Simulation summary

r2SCAN+rVV10 run on film of BaSb2O6 (10-12) on ZnGa2S4 (100) finished: work of separation W_sep = 0.747 J m-2, smallest cross-interface atomic separation = 1.90 Å, interfacial dipole = -1.23 eV